Computed values

Calculations on an O atom (neighbours In at 2.10 Å (which has 5 O), In at 2.12 Å (5 O), In at 2.30 Å (6 O), In at 2.31 Å (5 O); 2.43 Å from the defect) at an O vacancy (charge 0; the missing O was bonded to 4 In; nearest metals In at 1.9 Å, In at 2.3 Å, In at 2.5 Å, In at 2.7 Å and Zn at 3.1 Å) in amorphous ternary oxide containing indium and zinc in a mole ratio of 5 to 1 with DFT (r2SCAN) (remark: not checked against measurements; a learned potential made the glass; it may ionize in a larger cell; with the core hole its sign may differ) yield an initial-state O 1s binding-energy shift (relative to its element's mean in the defect-free film) of 0.20 eV and an initial-state O 1s binding-energy shift (relative to the same atom without the defect) of 0.45 eV. Calculations on an O atom (bonded to 2 Ga and 1 Zn; 3.30 Å from the defect) at an O vacancy holding one H (charge -1; as H on metal; the missing O was bonded to 2 In and 2 Zn; nearest metals In at 2.2 Å, In at 2.3 Å, Zn at 2.4 Å, Ga at 2.9 Å and Zn at 3.0 Å) in a-InGaZnO (In:Ga:Zn = 2:1:3) with DFT (r2SCAN) (remark: not checked against measurements; a learned potential made the glass; it may ionize in a larger cell; metals trap two of the electrons, and in HSE06 such forms are almost never as stable as charge +1; without the cell's charged background, about 0.2 eV higher per unit of positive charge; with the core hole its sign may differ) yield an initial-state O 1s binding-energy shift (relative to its element's mean in the defect-free film) of -0.04 eV and an initial-state O 1s binding-energy shift (relative to the same atom without the defect) of -0.22 eV. With DFT (r2SCAN), we obtain for an O atom (bonded to 1 In, 1 Ga and 2 Zn; 3.17 Å from the defect) at interstitial H (charge -1; as H on metal; nearest metals In at 1.9 Å, In at 2.0 Å, Zn at 2.3 Å, Zn at 2.8 Å and In at 3.2 Å) in amorphous In-Ga-Zn oxide (In:Ga:Zn = 3:1:2) (remark: not checked against measurements; a learned potential made the glass; usually not the lowest form at this charge; without the cell's charged background, about 0.2 eV higher per unit of positive charge; with the core hole its sign may differ) an initial-state O 1s binding-energy shift (relative to its element's mean in the defect-free film) of 0.29 eV and an initial-state O 1s binding-energy shift (relative to the same atom without the defect) of -0.07 eV. With DFT (r2SCAN), we obtain for an O atom (bonded to 1 In and 2 Ga; 2.50 Å from the defect) at interstitial H (charge -1; as H on metal; nearest metals Ga at 1.6 Å, Ga at 2.2 Å, Ga at 2.6 Å, In at 2.8 Å and Ga at 3.1 Å) in amorphous ternary oxide containing indium and gallium in a mole ratio of 1 to 2 (remark: not checked against measurements; a learned potential made the glass; usually not the lowest form at this charge; without the cell's charged background, about 0.2 eV higher per unit of positive charge; with the core hole its sign may differ) an initial-state O 1s binding-energy shift (relative to its element's mean in the defect-free film) of -0.24 eV and an initial-state O 1s binding-energy shift (relative to the same atom without the defect) of -0.12 eV. Calculations on an O atom (bonded to 2 In and 1 Ga; 3.36 Å from the defect) at an O vacancy with one H 2.2 Å away (charge -1; as H on metal; the missing O was bonded to 4 In; the metals nearest to the vacant site are In at 1.8 Å, In at 2.0 Å, In at 2.4 Å, In at 2.6 Å and In at 3.7 Å) in a-InGaZnO (In:Ga:Zn = 3:1:1) with DFT (r2SCAN) (remark: not checked against measurements; a learned potential made the glass; it may ionize in a larger cell; metals trap two of the electrons, and in HSE06 such forms are almost never as stable as charge +1; without the cell's charged background, about 0.2 eV higher per unit of positive charge; with the core hole its sign may differ) yield an initial-state O 1s binding-energy shift (relative to its element's mean in the defect-free film) of 0.10 eV and an initial-state O 1s binding-energy shift (relative to the same atom without the defect) of -0.04 eV. Calculations on an O atom (bonded to 2 In and 1 Ga; 2.53 Å from the defect) at interstitial H (charge -1; as a hydroxyl; nearest metals In at 2.6 Å, In at 2.6 Å, In at 2.8 Å, In at 2.9 Å and In at 3.3 Å) in amorphous ternary oxide containing indium and gallium in a mole ratio of 2 to 1 with DFT (r2SCAN) (remark: not checked against measurements; a learned potential made the glass; metals trap two of the electrons, and in HSE06 such forms are almost never as stable as charge +1; without the cell's charged background, about 0.2 eV higher per unit of positive charge; with the core hole its sign may differ) yield an initial-state O 1s binding-energy shift (relative to its element's mean in the defect-free film) of -0.56 eV and an initial-state O 1s binding-energy shift (relative to the same atom without the defect) of 0.02 eV. With DFT (r2SCAN), we obtain for an O atom (neighbours Ga at 1.82 Å (which has 4 O), Ga at 1.88 Å (4 O), In at 2.11 Å (5 O)) in a-InGaZnO (In:Ga:Zn = 1:3:2) (defect-free, melt-quenched sample 6) (remark: not checked against measurements; a learned potential made the glass) an initial-state O 1s binding-energy shift (relative to its element's mean in the defect-free film) of 0.07 eV. Calculations on an O atom (bonded to 1 Ga and 2 Zn; 2.95 Å from the defect) at an O vacancy (charge +2; the missing O was bonded to 1 Ga and 3 Zn; nearest metals Ga at 1.8 Å, Zn at 2.2 Å, Zn at 2.3 Å, Zn at 2.3 Å and Zn at 3.1 Å) in amorphous ternary oxide containing gallium and zinc in a mole ratio of 1 to 2 with DFT (r2SCAN) (remark: not checked against measurements; a learned potential made the glass; without the cell's charged background, about 0.2 eV higher per unit of positive charge; with the core hole its sign may differ) yield an initial-state O 1s binding-energy shift (relative to its element's mean in the defect-free film) of -0.41 eV and an initial-state O 1s binding-energy shift (relative to the same atom without the defect) of 0.35 eV.